First-principles data

At the DFT-LDA level, Cd substituting for Ga (9-fold site) in CaAg6Ga4 (P-6m2) (1 in 12) (remark: doubtful: it includes the strain energy of another functional's geometry) shows a substitutional energy of 0.49 eV.
According to GGA-PBEsol, In at the Sn position in Sn2Si3C2Ge3 (C2, #5) (sublattice concentration 1/6) has a substitutional energy of 0.35 eV.
At the r2SCAN+rVV10 level, Mn at the Rh position in IrRh2Pt (P4/mmm, #123) (sublattice concentration 1/16) shows a substitutional energy of -1.09 eV.
At the AM05 level, Zn at the Al position (10-fold site) in Nb2Al3 (Fdd2, #43) (sublattice concentration 1/18) (remark: doubtful: it includes the strain energy of another functional's geometry) shows a substitutional energy of 0.11 eV.
According to HSE, Cd at the In position in B2 RhIn (sublattice concentration 1/16) (remark: doubtful: it includes the strain energy of another functional's geometry) has a substitutional energy of 0.23 eV.
According to r2SCAN+D3(BJ)-ATM, Ta at the Ca position (site 3 of 3) in SrCa3Cu4 (P3m1, #156) (sublattice concentration 1/12) (remark: doubtful) has a substitutional energy of 2.92 eV.
At the r2SCAN+rVV10 level, Pd at the Ru position in RuIr3 (I4/mmm, #139) (sublattice concentration 1/8) (remark: doubtful) shows a substitutional energy of 0.53 eV.
At the HSE level, Zn at the Al position in In5AlN5As (P3m1, #156) (sublattice concentration 1/4) (remark: doubtful: it includes the strain energy of another functional's geometry) shows a substitutional energy of 1.69 eV.
According to MS-B86bl, Pd substituting for Ir in LiSr3IrO6 (R-3c) (1 in 4) (remark: doubtful: it includes the strain energy of another functional's geometry) has a substitutional energy of 0.23 eV.
At the r²SCAN level, N at the O position (4-fold site) in NaBiZr2O6 (R3, #146) (sublattice concentration 1/18) shows a substitutional energy of 5.14 eV.
At the r2SCAN-L level, Fe at the Mo position in layered hexagonal MgMoN2 (sublattice concentration 1/8) shows a substitutional energy of 3.78 eV.
At the OFR2 level, Mg substituting for W in WAl5 (P6322) (1 in 8) (remark: doubtful: it includes the strain energy of another functional's geometry) shows a substitutional energy of 2.10 eV.
At the GGA-PBEsol level, Bi substituting for Te in Ag2CdSiSe2Te2 (Fmm2) (1 in 8) shows a substitutional energy of 1.13 eV.
According to r2SCAN+rVV10+SOC, Ge at the Pb position (next to 3 S and 3 Te) in Pb7S2Te5 (P-1, #2) (sublattice concentration 1/14) (remark: doubtful: the cells may differ in a second way, such as a distortion that only some of them made, so their differences needn't come from the stated change) has a substitutional energy of 0.83 eV.
At the vdW-DF-cx level, Sn at the Si position (site 3 of 5) in Ge2Si5C5 (P3m1, #156) (sublattice concentration 1/20) (remark: doubtful: it includes the strain energy of another functional's geometry) shows a substitutional energy of 0.65 eV.
At the r2SCAN+rVV10 level, Mn at the Fe position in SrLaFeSnO6 (Pc, #7) (sublattice concentration 1/4) (remark: not the ground state; doubtful: it includes the strain energy of another functional's geometry) shows a substitutional energy of -0.97 eV.